At the rev-vdW-DF2 level, the band of the antisymmetric C-H stretch of CH2 bonded to C and S (mixed with the antisymmetric C-H stretch of CH3 bonded to C; one mode per cell) at the reacting site after the step EtSH → SEt* + H* (EtSH dissociates at a bond to H) on bare Cu(111) (0.9 nm² cell) (remark: not checked against measurements; the product may have lower forms) shows an infrared intensity per cell for polarization perpendicular to the surface of 11 km/mol.

At the ωB97X-D3(BJ) level, gaseous Mg(OH)(hfac) (name: (hexafluoroacetylacetonato)(hydroxo)magnesium) shows a length of the shortest bond between central Mg and ligand O of 1.759 angstrom, a largest Mg–O separation between centre and ligand of 1.958 angstrom, a minimum bond angle θ(O–Mg–O) of 90 degrees and a maximum O–Mg–O valence angle of 135 degrees.

According to harmonic transition-state theory on rev-vdW-DF2, H₂* → 2 H* on C₂H₅-precovered Ru(0001) (5.9 C₂H₅/nm²) (lateral cell area: 1.02 nm²) (remark: this method missed its lab check on clean surfaces' barriers; no saddle, as the path falls straight to the products) has a log10 of the reverse reaction rate per site in s⁻¹ at unit coverages and 300 °C of 5.1.

According to r2SCAN with HSE06 band edges, P on Al's site in InAl7N8 in Cm (an ordered alloy, on the 2a site with 4 N neighbours at a mean 1.91 Å, with chemical potentials relative to the elements of -1.29 eV for P and -3.06 eV for Al) (remark: not checked against measurements) has a formation energy at the VBM for charge state -1 of 8.18 eV and a formation energy at the VBM for charge state -2 of 12.47 eV.

At the r²SCAN level, an O atom (bonded to 4 Zn at 1.92 to 2.16 Å) in amorphous oxide of Ga and Zn in the atomic ratio 1:2 (quenched structure 3, no defects) (remark: such values missed their lab check; a learned potential made the glass) shows an oxygen-17 quadrupolar coupling C_Q of -1.30 MHz and a η (EFG) of 0.39.

According to PBE0-D3(BJ)/SMD//B3LYP-D4, the aqueous cleavage of the Si-O bond of Si(CH3)2(OH)-OSi(OH)3 (a cluster model of a low-k organosilicate) by H2PO4⁻ (3 further explicit waters, etchant at 1 mol/L, associative path) (remark: this method missed its lab check; the change with temperature is unreliable; a lower path may exist) has a log10 of the reaction rate per bond in 1/s from the Eyring equation at 80 °C with 1 M etchant of -3.0 and a log10 of the reaction rate per bond in 1/s from the Eyring equation at 160 °C with 1 M etchant of -1.2.

At the HSE06 level, a nearest-neighbor Ca_{Al}–Sc_{Al} pair in wurtzite aluminum nitride in No. 186 (charge +1, spin 1, about Cs symmetry, nucleus: N with 4 Al at 1.86 to 1.91 Å, 2.79 Å from the atom with the most spin, mean of 2 alike) shows a Np↑ − Np↓ in the atom's PAW sphere of 0.045 electrons.

According to HSE06 on r2SCAN+rVV10 geometries, rock salt AlN with Li on 4.17% of the cation sites and Ta on 4.17% of the cation sites (stress-free, one quasi-random Al44Li2Ta2N48 cell) (remark: the same calculation in r2SCAN+rVV10 missed its lab check) has an energy difference from the wurtzite phase, E − E_wurtzite of 231.6 meV per formula unit.

At the r2SCAN molecular dynamics level, one impact of a neutral 50 eV Ar atom on Cl/Si(100) at a coverage of 10.2 atoms/nm² (starting from the clean p(2×2) buckled-dimer surface) (incident along the normal, aimed at a point 0.1 Å from the middle of the widest gap between the top atoms, trajectory axis 0.29 Å from Cl sitting 1.1 Å below the top and 0.60 Å from Si sitting 3.0 Å below the top, slab temperature 0 K) (remark: not checked against measurements; the slab is thin for this impact; not converged with the k-mesh; one trajectory, not a mean) shows a count of broken slab bonds among the remaining atoms after relaxation of 8 and a number of new bonds in the slab between the atoms that remain, after relaxing of 11.

At the r2SCAN+rVV10 level, the etch step (*O)Si(OH)3 + H2O(g) → *OH + Si(OH)4(g) (H2O breaking the last Si-O back bond, with a neighbouring group of the surface as the proton's relay; once the site has reacted with 2 H2O) on amorphous SiO₂ terminated with free OH groups at 1.4 per nm² (initial coordination shell of the reacting Si: 4 O at 1.62, 1.63, 1.63 and 1.64 Å, scissile bond 1.64 Å, supercell area 1.45 nm²) (remark: one patch of a glass that a learned potential made; one site of one small amorphous model; the surface is metastable, as it has a lower form) shows a highest occupied orbital energy of the initial slab on the absolute vacuum scale of -8.07 eV, a slab LUMO energy vs. vacuum before the reaction step of -2.15 eV, a position of the slab's highest occupied electronic level after the step and loss of any gaseous product (vacuum level set to zero) of -7.99 eV and an E_LUMO − E_vac of the slab (after the step, any gaseous product desorbed) of -2.00 eV.

At the r2SCAN-D4//ωB97X-D3(BJ) level, the gas-phase dissociative ionization e⁻ + Co(CO)2(NO)(py) → Co(CO)(NO)(py) + CO⁺ + 2 e⁻ (py: pyridine) (remark: not checked against measurements) shows a thermochemical reaction threshold ΔE(0 K) of 15.50 eV.

According to DD-PBE0 on HSE06 geometries, F on O's site next to In on Hf's site in monoclinic HfO2 in P21/c (charge -1, spin 1/2, on the O site with 3 Hf at a mean 2.08 Å, about C1 symmetry, nucleus: O with 2 Hf at 1.97 to 2.06 Å and 1 In at 2.16 Å, 2.16 Å from the atom with the most spin) (remark: this charge is never the stable one) has an isotropic ¹⁷O hyperfine constant A_iso of -84.1 MHz, an anisotropic ¹⁷O hyperfine coupling constant b (A∥ = a + 2b) of -6.23 MHz, a ¹⁷O CQ of -1.50 MHz and a net spin within the atom's Voronoi cell of 0.053 electrons.

At the CCSD(T) with measured sublimation enthalpies and rev-vdW-DF2's formation energy of the solid level, the formation of solid RuAl₂ via 2 AlH(CH₃)₂(g) + RuO₄(g) → RuAl₂(s) + 4 CO(g) + 7 H₂(g) shows a ΔrH(298 K) of -4.69 eV.

According to r²SCAN, a free-standing 0.76 nm thick (111) film of CoSi in P213 (12 atomic layers, unlike faces with the top one Co-terminated and cut 0.71 Å above the next Si layer, with 3 F atoms/nm² adsorbed in an ordered layer on the top face, 300 K, current along [1-21]) (remark: not checked against measurements; magnetic here, unlike the bulk, perhaps spuriously; functionals differ widely on its moments) has a ballistic conductance divided by width (Gb/W) of 1.80 G₀/nm, a specific ballistic conductance Gb/A of 0.184 ×10¹⁵ S/m², a specific ballistic conductance (G/A) divided by its bulk value of 2.77, a bulk-normalized conductivity (CRTA, same τ as bulk) of 3.70, a ratio of majority-spin to total ballistic conductance of 86 % and a ballistic conductance normalized to the clean-film value in the same crystallographic direction of 1.02.

At the PBEsol on r2SCAN+rVV10 geometries level, a freestanding (001)-oriented monoclinic HfO₂ (P21/c) thin film with a thickness of 6 cation layers (unpassivated slab, 2×1 in-plane supercell, 1 Y in place of Hf and 1 H interstitial per 53 Å², dopants mid-slab) (remark: not checked against measurements) shows an Y substitution energy, bixbyite Y₂O₃ and H₂O in, monoclinic HfO₂ out of 0.241 eV per Y and an abs. change in face-to-face E_vac offset (doped vs. undoped) of 0.25 eV.

According to PBEsol on rescaled r2SCAN geometries, O trapped at a vacancy of N in V2N in P-31m (the lowest of the inequivalent N sites, O next to 6 V, including the vacancy's formation, O taken from O2 gas, removed N referred to the pure element) (remark: not checked against measurements) has an E_sol (no ZPE) of -0.66 eV and an energy of dissolution (r2SCAN ZPVE included) of -0.61 eV.